Relaxed structures from a DFT study of the reaction CH3* + H* → CH4(g) (recombinative desorption) at two bonded surface atoms (In-CH3 and N-H) on otherwise clean GaN(10-10)

They can include metastable forms and reference structures, such as a clean host or a free molecule. Learned potentials proposed many of the starting structures, and made any amorphous part.

A slab (CGa47H20InN48), relaxed in r2SCAN+rVV10 with the first 48 atoms held:
117
Lattice="12.7076 0 0 0 10.3482 0 0 0 25" pbc="T T F"
H 0 4.658 6
H 3.177 4.658 6
H 6.354 4.658 6
H 9.531 4.658 6
H 0 9.832 6
H 3.177 9.832 6
H 6.354 9.832 6
H 9.531 9.832 6
H 0 2.281 6.529
H 3.177 2.281 6.529
H 6.354 2.281 6.529
H 9.531 2.281 6.529
H 0 7.455 6.529
H 3.177 7.455 6.529
H 6.354 7.455 6.529
H 9.531 7.455 6.529
Ga 0 0 7.483
Ga 3.177 0 7.483
Ga 6.354 0 7.483
Ga 9.531 0 7.483
N 0 1.949 7.483
N 3.177 1.949 7.483
N 6.354 1.949 7.483
N 9.531 1.949 7.483
Ga 0 5.174 7.483
Ga 3.177 5.174 7.483
Ga 6.354 5.174 7.483
Ga 9.531 5.174 7.483
N 0 7.123 7.483
N 3.177 7.123 7.483
N 6.354 7.123 7.483
N 9.531 7.123 7.483
Ga 1.589 2.587 8.4
Ga 4.765 2.587 8.4
Ga 7.942 2.587 8.4
Ga 11.119 2.587 8.4
N 1.589 4.536 8.4
N 4.765 4.536 8.4
N 7.942 4.536 8.4
N 11.119 4.536 8.4
Ga 1.589 7.761 8.4
Ga 4.765 7.761 8.4
Ga 7.942 7.761 8.4
Ga 11.119 7.761 8.4
N 1.589 9.71 8.4
N 4.765 9.71 8.4
N 7.942 9.71 8.4
N 11.119 9.71 8.4
N 1.598 1.934 10.222
N 4.765 1.925 10.22
N 7.933 1.934 10.222
N 11.119 1.924 10.217
Ga 1.59 5.125 10.246
Ga 4.765 5.135 10.236
Ga 7.941 5.125 10.246
Ga 11.119 5.131 10.248
N 1.588 7.091 10.219
N 4.765 7.097 10.219
N 7.943 7.091 10.219
N 11.119 7.097 10.22
Ga 1.586 10.32 10.241
Ga 4.765 10.314 10.241
Ga 7.945 10.32 10.241
Ga 11.119 10.308 10.246
Ga 0.003 2.582 11.103
Ga 9.528 2.582 11.103
Ga 0 7.763 11.104
Ga 3.173 7.767 11.094
Ga 6.358 7.767 11.094
Ga 9.531 7.763 11.104
N 3.173 9.695 11.148
N 6.358 9.695 11.148
Ga 3.201 2.57 11.157
Ga 6.33 2.57 11.157
N 0.002 4.521 11.169
N 3.192 4.519 11.173
N 6.339 4.519 11.173
N 9.529 4.521 11.169
N 0.001 9.698 11.163
N 9.53 9.698 11.163
N 3.135 1.905 12.99
N 6.396 1.905 12.99
N 9.549 1.906 12.993
N 12.689 1.906 12.993
Ga 3.145 5.137 13.035
Ga 6.386 5.137 13.035
N -0.001 7.078 12.994
N 3.174 7.087 12.989
N 6.357 7.087 12.989
N 9.532 7.078 12.994
Ga -0.001 5.134 13.093
Ga 9.532 5.134 13.092
Ga 3.15 10.323 13.058
Ga 6.38 10.323 13.057
Ga 9.534 10.309 13.09
Ga 12.704 10.309 13.09
Ga 1.573 2.72 13.617
Ga 7.958 2.72 13.618
Ga 11.119 2.734 13.636
Ga 1.584 7.904 13.63
Ga 4.765 7.935 13.595
Ga 7.947 7.904 13.63
Ga 11.119 7.899 13.633
N 1.593 4.517 13.901
N 7.937 4.517 13.901
N 11.119 4.524 13.904
N 4.765 4.61 13.928
N 1.584 9.688 13.898
N 4.765 9.722 13.852
N 7.947 9.689 13.897
N 11.119 9.687 13.896
In 4.765 2.448 14.323
H 4.765 5.029 14.859
C 4.77 1.985 16.419
H 4.768 0.903 16.531
H 3.887 2.407 16.899
H 5.66 2.401 16.892

A slab (Ga47H16InN48), relaxed in r2SCAN+rVV10 with the first 48 atoms held:
112
Lattice="12.7076 0 0 0 10.3482 0 0 0 25" pbc="T T F"
H 0 4.658 6
H 3.177 4.658 6
H 6.354 4.658 6
H 9.531 4.658 6
H 0 9.832 6
H 3.177 9.832 6
H 6.354 9.832 6
H 9.531 9.832 6
H 0 2.281 6.529
H 3.177 2.281 6.529
H 6.354 2.281 6.529
H 9.531 2.281 6.529
H 0 7.455 6.529
H 3.177 7.455 6.529
H 6.354 7.455 6.529
H 9.531 7.455 6.529
Ga 0 0 7.483
Ga 3.177 0 7.483
Ga 6.354 0 7.483
Ga 9.531 0 7.483
N 0 1.949 7.483
N 3.177 1.949 7.483
N 6.354 1.949 7.483
N 9.531 1.949 7.483
Ga 0 5.174 7.483
Ga 3.177 5.174 7.483
Ga 6.354 5.174 7.483
Ga 9.531 5.174 7.483
N 0 7.123 7.483
N 3.177 7.123 7.483
N 6.354 7.123 7.483
N 9.531 7.123 7.483
Ga 1.589 2.587 8.4
Ga 4.765 2.587 8.4
Ga 7.942 2.587 8.4
Ga 11.119 2.587 8.4
N 1.589 4.536 8.4
N 4.765 4.536 8.4
N 7.942 4.536 8.4
N 11.119 4.536 8.4
Ga 1.589 7.761 8.4
Ga 4.765 7.761 8.4
Ga 7.942 7.761 8.4
Ga 11.119 7.761 8.4
N 1.589 9.71 8.4
N 4.765 9.71 8.4
N 7.942 9.71 8.4
N 11.119 9.71 8.4
N 1.589 1.927 10.218
N 4.765 1.927 10.227
N 7.941 1.927 10.218
N 11.119 1.921 10.214
Ga 1.592 5.129 10.25
Ga 4.765 5.131 10.249
Ga 7.939 5.129 10.25
Ga 11.119 5.133 10.245
N 1.588 7.094 10.219
N 4.765 7.095 10.219
N 7.943 7.094 10.219
N 11.119 7.097 10.22
Ga 1.587 10.312 10.243
Ga 4.765 10.311 10.244
Ga 7.944 10.312 10.243
Ga 11.119 10.305 10.246
Ga 3.179 2.585 11.125
Ga 6.351 2.585 11.125
Ga 9.534 2.583 11.1
Ga 12.705 2.583 11.1
Ga 0.001 7.761 11.104
Ga 3.176 7.761 11.101
Ga 6.355 7.761 11.101
Ga 9.53 7.761 11.104
N 0 4.519 11.163
N 3.183 4.523 11.181
N 6.347 4.523 11.181
N 9.531 4.519 11.163
N 0.001 9.696 11.164
N 3.175 9.692 11.153
N 6.355 9.692 11.153
N 9.53 9.696 11.164
N 3.09 1.872 12.975
N 6.44 1.872 12.975
N 9.556 1.9 12.987
N 12.682 1.9 12.988
N 3.171 7.103 12.989
N 6.36 7.103 12.989
N 9.534 7.076 12.992
N 12.704 7.076 12.992
Ga 9.533 5.135 13.084
Ga 12.705 5.135 13.084
Ga 3.173 5.158 13.097
Ga 6.358 5.158 13.097
Ga 3.154 10.29 13.069
Ga 6.377 10.29 13.069
Ga 9.535 10.304 13.09
Ga 12.703 10.304 13.09
Ga 1.547 2.727 13.622
Ga 7.984 2.727 13.622
Ga 11.119 2.734 13.636
Ga 1.578 7.899 13.638
Ga 4.765 7.905 13.649
Ga 7.953 7.898 13.638
Ga 11.119 7.895 13.635
N 1.586 4.517 13.893
N 7.945 4.517 13.892
N 11.119 4.523 13.898
N 1.578 9.685 13.906
N 4.765 9.714 13.882
N 7.953 9.685 13.906
N 11.119 9.684 13.897
In 4.765 2.69 13.953
N 4.765 4.719 14.011
